MgZn3O4 (Pm-3m), neutral F interstitial, 32-atom cell, from the pure elements / DFT-PBE / formation energy: 1.4 eV
TaWS3Se (P3m1), neutral Se vacancy, 24-atom cell, from the pure elements / DFT (r2SCAN) (remark: doubtful: it includes the strain energy of another functional's geometry) / formation energy: 3.1 eV
Ba2LaTaO6 (R-3), neutral Ba vacancy, 30-atom cell, from the pure elements / r²SCAN+D3(BJ) / formation energy: 9.5 eV
WMoSi4 (P4/mmm), neutral Si-on-Mo antisite, 24-atom cell, from the pure elements / MACE-MPA-0 (machine-learned potential) / formation energy: 4.8 eV
ordered Hf0.25Zr0.25Ti0.5O2 (Pmm2), neutral O self-interstitial (O_i), 48-atom cell, from the pure elements / DFT-PBEsol (remark: doubtful: the cells may differ in a second way, such as a distortion that only some of them made, so their differences needn't come from the stated change) / formation energy: 0.5 eV
ZrTiNbN3 (Imm2), neutral Zr-site vacancy (V_Zr), 30-atom cell, from the pure elements / MACE-MPA-0 (machine-learned potential) / formation energy: 2.7 eV
Zn3S2Se (P3m1), neutral S-on-Zn antisite defect (S_Zn) (site 5 of 6), 36-atom cell, from the pure elements / PBE+D3 (remark: doubtful: it includes the strain energy of another functional's geometry) / formation energy: 3.3 eV
ilmenite-type MnSnO3, neutral Mn-on-Sn antisite defect (Mn_Sn), 40-atom cell, from the pure elements / DFT-PBE / formation energy: -0.3 eV
Sb6SeTe8 (Cm), neutral Te-site vacancy (V_Te) (site 4 of 5), 30-atom cell, from the pure elements / PBEsol+D3(BJ) (remark: doubtful: it includes the strain energy of another functional's geometry) / formation energy: 1.9 eV
ordered Sb0.5As1.5In (P-6m2), neutral Sb-on-As antisite defect (Sb_As) (next to 3 In and 3 Sb), 24-atom cell, from the pure elements / DFT (LDA) / formation energy: 0.1 eV
ordered AlP0.2As0.6Sb0.2 (P1), neutral Al-site vacancy (V_Al) (next to 1 As, 2 P and 1 Sb), 30-atom cell, from the pure elements / DFT (r2SCAN) / formation energy: 4.2 eV
rhodochrosite (MnCO3), neutral C-site vacancy (V_C), 40-atom cell, from the pure elements / DFT (r2SCAN) (remark: doubtful) / formation energy: 5.2 eV
ordered Ga0.5Al0.5Sb (Pm), neutral Sb-on-Ga antisite defect (Sb_Ga) (site 2 of 3), 24-atom cell, from the pure elements / DFT (r2SCAN) (remark: doubtful) / formation energy: 2.0 eV
ordered Cd0.75Zn0.25S (P-43m), neutral Cd self-interstitial (Cd_i), 32-atom cell, from the pure elements / MACE-MPA-0 (machine-learned potential) / formation energy: 2.4 eV
ordered Cd0.5Hg0.5S (P-4m2), neutral Hg-site vacancy (V_Hg), 32-atom cell, from the pure elements / DFT-PBEsol / formation energy: 2.7 eV
HfZrTiN3 (P3m1), neutral Ti vacancy, 24-atom cell, from the pure elements / DFT (r2SCAN) / formation energy: 2.9 eV
SnGeSi (P3m1), neutral Ge-site vacancy (V_Ge) (next to 1 Ge and 3 Sn), 24-atom cell, from the pure elements / DFT (r2SCAN) / formation energy: 1.8 eV
TiMoC (P3m1), neutral Ti interstitial, 27-atom cell, from the pure elements / PET-OMAD-S (machine-learned potential) / formation energy: 5.1 eV
K3NbO8 (I-42m), neutral O-site vacancy (V_O) (5-fold site), 24-atom cell, from the pure elements / DFT (LDA) (remark: doubtful: it includes the strain energy of another functional's geometry) / formation energy: 0.4 eV
L-SbOF, neutral O-site vacancy (V_O), 24-atom cell, from the pure elements / PBE+D3(BJ) (remark: doubtful) / formation energy: 4.0 eV
W2S3Se (P3m1), neutral Se vacancy, 24-atom cell, from the pure elements / r²SCAN+D3(BJ)-ATM+SOC (remark: doubtful: it includes the strain energy of another functional's geometry) / formation energy: 2.6 eV
Ti3HfCN3 (R3m), neutral Hf-site vacancy (V_Hf), under +4.5% of biaxial strain in the (0001) plane, 32-atom cell, from the pure elements / vdW-DF-cx (remark: doubtful: it includes the strain energy of another functional's geometry) / formation energy: 3.9 eV
WMo2C3 (P-6m2), neutral N interstitial (N_i), 24-atom cell, from the pure elements / PET-OMat-S (machine-learned potential) / formation energy: 3.7 eV
YScInN3 (P3m1), neutral Sc-on-In antisite defect (Sc_In), 24-atom cell, from the pure elements / DFT-PBEsol / formation energy: -4.2 eV
α-Na2MoO4, neutral O-site vacancy (V_O), 28-atom cell, from the pure elements / DFT-PBEsol / formation energy: 5.2 eV
RbInS2 (I4/mcm), neutral In interstitial, 32-atom cell, from the pure elements / DFT-PBEsol / formation energy: 3.5 eV
ordered Hf0.25Zr0.25Ti0.5N (I-4m2), neutral Ti-site vacancy (V_Ti) (site 1 of 2), 32-atom cell, from the pure elements / DFT (r2SCAN) (remark: doubtful: it includes the strain energy of another functional's geometry) / formation energy: 2.3 eV
cinnabar-type HgO, neutral O-site vacancy (V_O), under -0.75% of biaxial strain in the (0001) plane, 24-atom cell, Hg-rich / PET-OMAD-S (machine-learned potential) (remark: doubtful: it includes the strain energy of another functional's geometry) / formation energy: 0.6 eV
KPt2Se3 (R-3m), neutral K-site vacancy (V_K), 24-atom cell, from the pure elements / WC (remark: doubtful: it includes the strain energy of another functional's geometry) / formation energy: 2.9 eV
layered LiTiO2, neutral O-site vacancy (V_O), 28-atom cell, from the pure elements / DFT-PBEsol / formation energy: 5.8 eV
HfWN (P31m), neutral Hf-on-W antisite defect (Hf_W), 27-atom cell, from the pure elements / DFT (LDA) / formation energy: -1.6 eV
ordered CdSe0.2Te0.8 (Cm), neutral Cd-site vacancy (V_Cd) (site 3 of 5), 30-atom cell, from the pure elements / DFT (LDA) (remark: doubtful: it includes the strain energy of another functional's geometry) / formation energy: 2.9 eV